{"compound": "rearranged form of amorphous SiO2 with OH, then modified (added HF: 0.7 per nm²)", "system": "recoil ejection of SiF(OH) from the surface, kick along the outward normal to the group SiF(OH) as a whole, which has 2 Si-O bonds to the surface and whose Si lies 2.58 Å below the highest atom, 1.45 nm² cell at 0 K, one trajectory after a recoil of 15.68 eV", "method": "r²SCAN molecular dynamics", "remark": "a learned potential made the glass", "potential energy gained by the system at time 154.25 fs [eV]": 11.46, "potential energy gained by the system at time 191.75 fs [eV]": 11.86}
{"compound": "non-crystalline Al2O3 with OH, rearranged, then with added HCl at an areal density of 3.6 nm⁻²", "system": "recoil ejection of Cl from the surface, kick along the outward normal to the Cl atom, which has no covalent bonds to the surface and is outermost, 1.11 nm² cell at 0 K, one trajectory after a recoil of 6.957 eV", "method": "r²SCAN molecular dynamics", "remark": "a learned potential made the glass", "potential energy gained by the system at time 8.68 fs [eV]": 0.34, "potential energy gained by the system at time 17.68 fs [eV]": 0.91, "potential energy gained by the system at time 26.68 fs [eV]": 1.53, "potential energy gained by the system at time 35.68 fs [eV]": 2.09, "potential energy gained by the system at time 46.18 fs [eV]": 2.62, "potential energy gained by the system at time 56.68 fs [eV]": 3.07}